{"compound": "HfO₂/SiO₂/(110) Si heterostructure", "system": "O atom (bonded to 3 Hf at 2.01 to 2.04 Å; 2.2 Å from the defect's centre; 1.3 Å into the amorphous HfO2 from the SiO2/HfO2 interface nearest the channel's upper face) at an O vacancy (charge 0; 0.6 Å into the amorphous SiO2 from the SiO2/HfO2 interface nearest the channel's upper face) in a stack", "method": "HSE06 ΔSCF", "remark": "atoms' shifts narrowly missed their lab check; one small model of the interface; includes this model's interface dipole", "core-level O 1s binding-energy shift (relative to the mean line inside the amorphous SiO2 on the channel's upper face without the defect) [eV]": -1.34}
{"compound": "AlH₃(ads) on NiAl(100) with Al termination", "method": "optB88-vdW//rev-vdW-DF2", "remark": "the same calculation in rev-vdW-DF2 missed its lab check on binding energies", "harmonic free energy of adsorption at 10 Pa (200 °C) [eV]": -1.54, "harmonic free energy of adsorption at 10 Pa (300 °C) [eV]": -1.28, "harmonic free energy of adsorption at 10 Pa (400 °C) [eV]": -1.02}
{"compound": "β-Si₃N₄(0001) surface terminated with 6.0 NH₂ and 6.0 NH per nm²", "system": "band of the Si-N stretch of NH2 bonded to Si (mixed with the motion of the slab's own bonds; the lower in wavenumber of 2 such; one mode per cell) at the reacting site after the step N-H* + Hf(NEtMe)4 → N-Hf(NEtMe)3* + HNEtMe, 1.5 nm² cell", "method": "r2SCAN+rVV10", "remark": "the product may have lower forms", "mean length of the stretching bonds [Å]": 1.744, "Cartesian force constant between the bond's two atoms (along the bond) [eV/Å²]": 18.4}
{"compound": "Br adsorbed on clean Si(111)-2×2 (adatom and rest-atom structure), 2.6 atoms/nm²", "system": "reaction Br(g) → Br(surface), 1.53 nm² cell", "method": "rev-vdW-DF2//r2SCAN+rVV10", "remark": "r2SCAN+rVV10 missed its lab check on metals", "mean reaction energy (from zero up to this coverage) [eV]": -3.46}